revTPSS predicts that VCrCN in Cm, No. 8 (remark: not the ground state) has a net magnetic moment of 0.00 μB/atom. r2SCAN gives KNiAlF6 in Imma a net magnetic moment of 0.00 μB/atom.